Calculated properties

Nb6CN2 (P312); SevenNet-0 (machine-learned potential); G_VRH: 69.69 GPa; E_Hill: 192.4 GPa; single-crystal elastic constant C11: 354.9 GPa; single-crystal elastic constant C12: 216.9 GPa; single-crystal elastic constant C13: 226.6 GPa; single-crystal elastic constant C33: 368.1 GPa
WMoO4 (Cmmm); PET-OMAD-S (machine-learned potential); G_VRH: 128.0 GPa; E_Hill: 332.8 GPa; Poisson's ratio from the Hill-averaged bulk and shear moduli: 0.300; vL (polycrystal): 7.162 km s⁻¹; vt (polycrystal): 3.832 km s⁻¹; θD from elastic constants: 574.5 K
LiNbS2 (P-6m2); SevenNet-0 (machine-learned potential); G_VRH: 18.56 GPa; E_Hill: 50.67 GPa; frequency of the highest optical mode at Γ in the computed cell: 376.8 cm-1; energy difference ΔE with respect to the P63/mmc ordered configuration: 290.6 meV/atom; Poisson's ratio from the Hill-averaged bulk and shear moduli: 0.365; vL (polycrystal): 4.535 km s⁻¹
defect chalcopyrite cadmium gallium telluride (I-4); MACE-MPA-0 (machine-learned potential); G_VRH: 15.11 GPa; E_Hill: 38.10 GPa; single-crystal elastic constant C11: 37.83 GPa; single-crystal elastic constant C12: 17.13 GPa; single-crystal elastic constant C13: 22.55 GPa; single-crystal elastic constant C33: 39.69 GPa